First-principles data

NbTiO₂ (space group R-3m, no. 166) by r2SCAN meta-GGA => computed band gap Eg 0.00 eV
spinel Rh₂CoS₄, double counting: following, bands: r2scan, kelvin: 600, wavelength: 633 by r²SCAN+DMFT at 600 K with no U on the anions => 633 nm optical reflectivity within DMFT 39 %, DMFT absorption coefficient at 633 nm 26.0 per μm, threshold energy hν for an absorption coefficient of 5 per μm (insulator, DMFT) 0.8 eV, solar-weighted absorptance of the 200-nm-thick insulator film from dynamical mean-field theory 92 %
(111)-oriented W₂NdPrN₆ surface (space group P2₁/m, no. 11) by r2SCAN meta-GGA => surface formation energy 0.86 J/m²
(0001)-oriented CeOBr₂ surface (space group P6₃/mmc, no. 194) by r²SCAN+rVV10 => IP 7.31 eV
TaAs₄O₈F (space group P4mm, no. 99) by HSE06 hybrid DFT => computed band gap Eg 3.92 eV
Ti6Ta2O (space group I4/mmm) by r2SCAN meta-GGA => largest atom-resolved magnetic moment 0.31 μ_B, magnetization 0.16 T, absolute spin polarisation at the Fermi level 21 %, lowest energy among non-FM spin configurations, referenced to FM 6 meV per magnetic atom
BePo (beryllium polonide) (space group P6₃mc, no. 186), temperature: 300, bands: hse06, carriers: holes, doping: 19 by AMSET (r²SCAN's bands fitted to HSE06's, with spin-orbit coupling) => thermoelectric power from AMSET for 10¹⁹ holes/cm³ at 300 K 155 μV/K, AMSET power factor S²σ at optimal hole doping at 300 K 11.8 μW/(cm K²), maximum p-type power factor along the best axis at 300 K from AMSET 15.2 μW/(cm K²), thermoelectric power factor (PF) anisotropy ratio, best/worst axis, with hole doping optimized for the best axis (AMSET, T = 300 K) 1.1, maximum p-type thermoelectric figure of merit at 300 K (assumed κL) 0.22
Bi₂Al₈GaInSb₈ (space group P3m1, no. 156), temperature: 300 by Boltzmann equation in r²SCAN => lattice thermal conductivity (κxx + κyy + κzz)/3 at 300 K (r2SCAN, BTE) 16.40 W m-1 K-1, lowest directional κL at 300 K (r2SCAN, phonon BTE) 7.22 W m-1 K-1, κph anisotropy ratio (max/min, 300 K, r2SCAN-BTE) 2.91, r2SCAN BTE mode-averaged phonon linewidth normalized by frequency at 300 K 0.31 %, fraction of the phonon thermal conductivity carried by interband tunneling at 300 K (r2SCAN BTE) 0.38 %
CdCaSi₂As₄ (space group I-4, no. 82), carriers: holes by HSE06 with spin-orbit coupling where it matters, at 300 K => m*_DOS,h (HSE06) 0.32 m_e
Ga₅Mg₂Ba₂LiN₈ (space group Pm, no. 6) by r2SCAN meta-GGA => crystallographic density Dx 5.57 g/cm³, cohesion energy 4.12 eV atom⁻¹
DyCa₄O₅ (space group P6₃/mmc, no. 194) by r2SCAN meta-GGA => B0 123 GPa
MoTaCN (space group Pmm2, no. 25) by r2SCAN meta-GGA => modulus of elasticity in shear 255 GPa, Young's modulus E 618 GPa